DFT results

## non-crystalline InGaZnO4 formed by cooling at 3 kelvin per picosecond, Ga atom (with a share of the trapped electrons; neighbours O at 1.86 and 1.87 Å; nearest metal Ga at 2.56 Å; 3.53 Å from the defect) at an O vacancy holding one H (charge -1; as H on metal; the missing O was bonded to 1 Ga and 2 Zn; nearest metals Ga at 1.8 Å, Zn at 2.0 Å, Zn at 2.7 Å, Ga at 3.0 Å and Ga at 3.3 Å)
r²SCAN ΔSCF results
remark: not checked against measurements; a learned potential made the glass; metals trap two of the electrons, and in HSE06 such forms are almost never as stable as charge +1; includes a lasting rearrangement of the glass; without the cell's charged background, about 0.2 eV higher per unit of positive charge
Ga 2p binding energy relative to the average for gallium in the defect-free film: -0.36 eV